Simulation summary

Within r²SCAN+rVV10, Re incorporated on the Fe sublattice in Fe3Ge (Pm-3m) (site fraction 1/24) is found to have a density of states N(E) averaged over approximately EF ± 0.4 eV of 0.472 states/eV per atom, a spin polarisation of the electronic states near the Fermi level of -11.95 %, a net magnetic moment of the simulation cell (spin only) of 59.47 Bohr magnetons and a highest spin moment of any atom of 2.778 Bohr magnetons.
Pt6AuGa (P4/mmm) was studied in GGA-PBEsol, where its density of states N(E) averaged over approximately EF ± 0.4 eV equals 0.861 states/eV per atom.
A neutral Al-on-As antisite defect (next to 6 In) in In2AlAs3 (P-3m1) (24-atom simulation cell) was studied in GGA-PBEsol, where its density of states N(E) averaged over approximately EF ± 0.4 eV equals 0.420 states/eV per atom.
Within MS-B86bl, Se incorporated on the S sublattice (4-fold site) in Rh3S8 (R-3) (site fraction 1/24) is found to have a density of states N(E) averaged over approximately EF ± 0.4 eV of 0.327 states/eV per atom.